Computed values

At the r2SCAN level, HfZrBiAs (P-6m2) shows a states at the Fermi level per eV per atom of its element (Hf 5d) of 0.41, a states at the Fermi level per eV per atom of its element (Zr 4d) of 0.51, a states at the Fermi level per eV per atom of its element (Bi 6s) of 0.005, a states at the Fermi level per eV per atom of its element (Bi 6p) of 0.038, a states at the Fermi level per eV per atom of its element (As 4s) of 0.001 and a states at the Fermi level per eV per atom of its element (As 4p) of 0.021.
At the r2SCAN level, orthorhombic Ca3Ni2In2 (Pbcm) shows a states at the Fermi level per eV per atom of its element (Ca 3d) of 0.31, a states at the Fermi level per eV per atom of its element (Ni 3d) of 0.49, a states at the Fermi level per eV per atom of its element (In 5s) of 0.021 and a states at the Fermi level per eV per atom of its element (In 5p) of 0.88.
At the r2SCAN level, Y8Ru3Au2 (Cmmm) shows a states at the Fermi level per eV per atom of its element (Y 4d) of 0.70, a states at the Fermi level per eV per atom of its element (Ru 4d) of 0.29 and a states at the Fermi level per eV per atom of its element (Au 5d) of 0.051.
According to r2SCAN, ZrTiRh2 (Cmcm) has a states at the Fermi level per eV per atom of its element (Zr 4d) of 0.41, a states at the Fermi level per eV per atom of its element (Ti 3d) of 0.61 and a states at the Fermi level per eV per atom of its element (Rh 4d) of 0.28.
At the r2SCAN level, rhombohedral KMo6S8 (R-3) shows a states at the Fermi level per eV per atom of its element (Mo 4d) of 0.87 and a states at the Fermi level per eV per atom of its element (S 3p) of 0.29.
At the r2SCAN level, monoclinic CaLa8Ir4 (C2/m) shows a states at the Fermi level per eV per atom of its element (Ca 3d) of 0.53, a states at the Fermi level per eV per atom of its element (La 5d) of 0.79, a states at the Fermi level per eV per atom of its element (La 4f) of 0.071 and a states at the Fermi level per eV per atom of its element (Ir 5d) of 0.11.
According to r2SCAN, tetragonal Sr5Zn2Al (I4/mcm) has a states at the Fermi level per eV per atom of its element (Sr 4d) of 0.55, a states at the Fermi level per eV per atom of its element (Zn 3d) of 0.005 and a states at the Fermi level per eV per atom of its element (Al 3p) of 0.54.
According to r2SCAN, rhombohedral MgFe3Rh4 (R-3m) has a states at the Fermi level per eV per atom of its element (Fe 3d) of 0.49 and a states at the Fermi level per eV per atom of its element (Rh 4d) of 0.13.
At the r2SCAN+rVV10 level, orthorhombic BaAg2CrSe4 (I222) shows a states at the Fermi level per eV per atom of its element (Ag 4d) of 0.025, a states at the Fermi level per eV per atom of its element (Ba 5d) of 0.038, a states at the Fermi level per eV per atom of its element (Cr 3d) of 0.50 and a states at the Fermi level per eV per atom of its element (Se 4p) of 0.13.
At the r2SCAN level, orthorhombic EuIrIn4 (Pmma) shows a states at the Fermi level per eV per atom of its element (Eu 5d) of 0.29, a states at the Fermi level per eV per atom of its element (Eu 4f) of 0.80, a states at the Fermi level per eV per atom of its element (Ir 5d) of 0.29, a states at the Fermi level per eV per atom of its element (In 5s) of 0.026 and a states at the Fermi level per eV per atom of its element (In 5p) of 0.22.
According to r2SCAN, tetragonal La8GaGe5 (I-4) has a states at the Fermi level per eV per atom of its element (La 5d) of 0.45, a states at the Fermi level per eV per atom of its element (La 4f) of 0.065, a states at the Fermi level per eV per atom of its element (Ga 4s) of 0.009, a states at the Fermi level per eV per atom of its element (Ga 4p) of 1.61, a states at the Fermi level per eV per atom of its element (Ge 4s) of 0.011 and a states at the Fermi level per eV per atom of its element (Ge 4p) of 0.31.
At the r2SCAN level, monoclinic Sc2Ti2C3 (C2/m) shows a states at the Fermi level per eV per atom of its element (Sc 3d) of 0.61, a states at the Fermi level per eV per atom of its element (Ti 3d) of 0.46 and a states at the Fermi level per eV per atom of its element (C 2p) of 0.11.